Calculated properties

According to r2SCAN+SOC, LaIn3 (Pm-3m, No. 221) has a K0 of 55 GPa.

According to DFT-PBE, Ga4P3Sb (Amm2, No. 38) (keeping the In4P3Sb lattice) has a K0 of 17 GPa.

According to MEAM (force field), MnFeCo6 (P4/mmm, No. 123) has a K0 of 200 GPa.

According to EAM (force field), Fe2PtPdNi4 (Pmmm, No. 47) has a K0 of 167 GPa.

At the PBE+U level, half-Heusler LuNiBi (F-43m, No. 216) shows a K0 of 83 GPa.

At the PBE+D3(BJ) level, 2H-ZnSe shows a K0 of 63 GPa. As measured, ZnSe (zincblende, F-43m) has a bulk modulus of 62 GPa (ultrasonic).

According to MACE-MPA-0 (machine-learned potential), LaYTi2O6 (P4/mmm) has a K0 of 210 GPa.

At the vdW-DF-cx level, MgCdSe2 (R-3m, No. 166) shows a K0 of 68 GPa.

According to PET-OMAD-S (machine-learned potential), Cd3Zn3SSe5 (P3m1, No. 156) has a K0 of 56 GPa.

At the MACE-MPA-0 (machine-learned potential) level, YSc2In3N6 (Cm, No. 8) shows a K0 of 159 GPa.

At the PBE+D3 level, rock-salt AgCl (Fm-3m) shows a K0 of 49 GPa. In the lab, it shows a bulk modulus of 43.4 GPa (295 K, derived from single-crystal elastic constants).

According to r2SCAN+D3(BJ)-ATM, Hf3ZrN4 (Cmmm, No. 65) (keeping the Hf3TiN4 lattice) has a K0 of 345 GPa.